Computed values

Calculations on BaSrI4 (space group Imma) with r2SCAN+rVV10 yield an average volume per atom of 48 Å³ per atom.

Calculations on La₅PS₄ (space group I4/mmm) with r2SCAN+rVV10 yield a calculated energy band gap of 0.0 eV.

Calculations on Ni₂PdTe₄ (space group Fd3̄m) with r²SCAN yield a magnetic moment of 0.1 Bohr magnetons per atom.

With r²SCAN, we obtain for BaMgO₂ (space group P3₁21) a calculated density of 4.74 g/cm³, an E_compound − E_competing phases of 56 meV atom⁻¹ and a cohesive energy (E_coh) of 5.17 eV/atom.

Calculations on KCu₂VSe₄ (space group Ama2) with HSE yield a calculated smallest direct band-gap energy Eg,dir of 1.75 eV and a calculated band gap with SOC of 1.70 eV.

Calculations on MgBe₂Se₃ (space group Cc) with evGW0 from r2SCAN yield a minimum direct band gap (evGW0) of 4.79 eV.

With r²SCAN, we obtain for the (0 1 3) surface plane of HfRhSi (space group Pnma) a surface energy per unit area of 2.2 J/m^2.

With HSEsol, we obtain for SrMg₈Hg₁₆Cd₇S₃₂ (space group I4̄2m) an average volume per atom of 24 Å³ per atom.